First-principles data

the gas-phase dissociative electron attachment e⁻ + GeF4(PMe3) → GeF4⁻ + PMe3 | B2GP-PLYP-D3(BJ)//ωB97X-D3(BJ) (remark: not checked against measurements) | thermochemical threshold at 0 K: -0.49 eV
gas-phase dissociative ionization e⁻ + GaH2(OSiMe3) → GaH2⁺ + OSiMe3 + 2 e⁻ | PBE0-D3(BJ)//ωB97X-D3(BJ) (remark: not checked against measurements) | thermochemical threshold at 0 K: 11.61 eV
the gas-phase dissociative ionization e⁻ + SnH2(NH2) → SnH(NH2) + H⁺ + 2 e⁻ | r²SCAN-D4//ωB97X-D3(BJ) (remark: not checked against measurements) | thermochemical threshold at 0 K: 15.20 eV
the gas-phase ion-pair formation e⁻ + SnCl2(NEtMe) → SnCl(NEtMe)⁺ + Cl⁻ + e⁻ | r²SCAN-D4//ωB97X-D3(BJ) (remark: not checked against measurements) | thermochemical threshold at 0 K: 6.50 eV
gas-phase ion-pair formation e⁻ + RuCpH(CO) → RuCp(CO)⁺ + H⁻ + e⁻ | PBE0-D3(BJ)//ωB97X-D3(BJ) (remark: not checked against measurements) | thermochemical threshold at 0 K: 8.80 eV
Br atom elimination from ZrOBr upon gas-phase electron capture to leave the ZrO⁻ anion | PBE0-D3(BJ)//ωB97X-D3(BJ) (remark: not checked against measurements) | thermochemical threshold at 0 K: 3.12 eV
gas-phase ion-pair formation e⁻ + ZrMeF3 → ZrMeF2⁺ + F⁻ + e⁻ | r²SCAN-D4//ωB97X-D3(BJ) (remark: not checked against measurements) | thermochemical threshold at 0 K: 10.76 eV
Cl atom elimination from AlOCl2 upon gas-phase electron capture to leave the AlOCl⁻ anion | PBE0-D3(BJ)//ωB97X-D3(BJ) (remark: not checked against measurements) | thermochemical threshold at 0 K: 1.59 eV
gas-phase ion-pair formation e⁻ + SnEt → Sn⁻ + C2H5⁺ + e⁻ | B2GP-PLYP-D3(BJ)//ωB97X-D3(BJ) (remark: not checked against measurements) | thermochemical threshold at 0 K: 9.00 eV
Cl atom elimination from SbHCl2 upon gas-phase electron capture to leave the SbHCl⁻ anion | PBE0-D3(BJ)//ωB97X-D3(BJ) (remark: not checked against measurements) | thermochemical threshold at 0 K: 1.71 eV
gas-phase dissociative electron attachment e⁻ + PH2Ph → PH2⁻ + Ph | r²SCAN-D4//ωB97X-D3(BJ) (remark: not checked against measurements) | thermochemical threshold at 0 K: 2.07 eV
gas-phase dissociative ionization e⁻ + TiMeCl → TiMe⁺ + Cl + 2 e⁻ | PBE0-D3(BJ)//ωB97X-D3(BJ) (remark: not checked against measurements) | thermochemical threshold at 0 K: 11.31 eV
ion-pair production in the gas phase (e + TeCl2 → TeCl⁺ + Cl⁻ + e) | r²SCAN-D4//ωB97X-D3(BJ) (remark: not checked against measurements) | thermochemical threshold at 0 K: 7.77 eV
reaction AsO2Br(g) + e⁻ → AsO2⁺(g) + Br(g) + 2e⁻ | B2GP-PLYP-D3(BJ)//ωB97X-D3(BJ) (remark: not checked against measurements) | thermochemical threshold at 0 K: 12.81 eV
gas-phase dissociative ionization e⁻ + MgCpBr → MgCp⁺ + Br + 2 e⁻ | r²SCAN-D4//ωB97X-D3(BJ) (remark: not checked against measurements) | thermochemical threshold at 0 K: 10.88 eV
the gas-phase dissociative electron attachment e⁻ + nPr → CH3CH2CH⁻ + H, parent molecule: propyl radical | ωB97M-V//ωB97X-D3(BJ) (remark: not checked against measurements) | thermochemical threshold at 0 K: 4.07 eV
the gas-phase ion-pair formation e⁻ + NbCl → Nb⁺ + Cl⁻ + e⁻ | r²SCAN-D4//ωB97X-D3(BJ) (remark: not checked against measurements; an atom's spin-orbit lowering may be too small) | thermochemical threshold at 0 K: 8.01 eV
the gas-phase dissociative ionization e⁻ + BCl3(OH2) → BCl2(OH2)⁺ + Cl + 2 e⁻ | ωB97M-V//ωB97X-D3(BJ) (remark: not checked against measurements) | thermochemical threshold at 0 K: 10.62 eV
CF2SH + F⁺ + 2e⁻ channel in the electron ionization of gas-phase CF3SH, parent molecule: trifluoromethanethiol | r²SCAN-D4//ωB97X-D3(BJ) (remark: not checked against measurements) | thermochemical threshold at 0 K: 22.55 eV
gas-phase dissociative ionization e⁻ + Ru(acac)(cod) → Ru(acac) + cod⁺ + 2 e⁻, acac: acetylacetonato, cod: 1,5-cyclooctadiene | r²SCAN-D4//ωB97X-D3(BJ) (remark: not checked against measurements; a ground state's spin is unsure) | thermochemical threshold at 0 K: 12.45 eV
reaction HCOCl(g) + e⁻ → HCO⁺(g) + Cl(g) + 2e⁻ | B2GP-PLYP-D3(BJ)//ωB97X-D3(BJ) (remark: not checked against measurements) | thermochemical threshold at 0 K: 11.61 eV
H atom elimination from C3H6 upon gas-phase electron capture to leave the CH3CCH2⁻ anion, parent molecule: propene | CCSD(T)//ωB97X-D3(BJ) (remark: not checked against measurements) | thermochemical threshold at 0 K: 3.91 eV
gas-phase dissociative ionization e⁻ + Al(C5Me5) → Al + C5Me5⁺ + 2 e⁻ | r²SCAN-D4//ωB97X-D3(BJ) (remark: not checked against measurements) | thermochemical threshold at 0 K: 10.26 eV
F atom elimination from AlFCl2 upon gas-phase electron capture to leave the AlCl2⁻ anion | B2GP-PLYP-D3(BJ)//ωB97X-D3(BJ) (remark: not checked against measurements) | thermochemical threshold at 0 K: 4.30 eV